Calculated properties

We ran DFT-LDA on SnBrI in Pnma (+1.5% biaxial strain parallel to (001), zero out-of-plane strain) and found that its conduction-band effective mass is 0.41 m₀.
We ran DFT (PBEsol) on CdHgZnS3 in P3m1 and found that its conduction-band effective mass is 0.07 m₀.
When YGaSe3 in Pnma is calculated with DFT (PBEsol), the conduction-band effective mass is 0.48 m₀.
We ran HISS on C2N2S2Se in Pnma (+3.6% biaxial strain in the (001) plane) and found that its conduction-band effective mass is 0.82 m₀.
When Sb8SeS5Te6 in Pm is calculated with r²SCAN+D3(BJ) (remark: doubtful: the gap is so narrow that the bands may be inverted), the conduction-band effective mass is 0.21 m₀.
When Cd3AsCl3 in Pm is calculated with GAM, the conduction-band effective mass is 0.17 m₀.
When Tl2PdF3Cl in Amm2 is calculated with TASK, the conduction-band effective mass is 2.02 m₀.
We ran TASK on C2Cl4N3As in Cmcm and found that its conduction-band effective mass is 1.71 m₀.
We ran DFT-LDA on C13H11Br2N2Sb in Cm (biaxially strained by +2% in the (001) plane) (remark: doubtful) and found that its conduction-band effective mass is 4.11 m₀.
When CsGaTe2 in Ama2 (+1.5% [100]/[001] shear strain) is calculated with DFT (PBEsol), the conduction-band effective mass is 0.67 m₀.
When SnC in P3m1 is calculated with HSE06 hybrid DFT, the conduction-band effective mass is 0.12 m₀.
When CH3GeNO in Pnma (at a pressure of 6 GPa) is calculated with TASK, the conduction-band effective mass is 1.00 m₀.
We ran PBEsol+D3(BJ) on C4H15B11Br6Pb in P-1 and found that its conduction-band effective mass is 1.01 m₀.
When CuAlF6 in P-3 is calculated with optPBE-vdW (remark: doubtful), the conduction-band effective mass is 6.89 m₀.
We ran r²SCAN+D3(BJ) on C18H16Cl2N4O2Se2 in P-1 and found that its conduction-band effective mass is 2.13 m₀.
When InNbO4 in P2/c (ε = +1.5% along [010], all other strain components zero) is calculated with r2SCAN meta-GGA (remark: doubtful), the conduction-band effective mass is 1.15 m₀.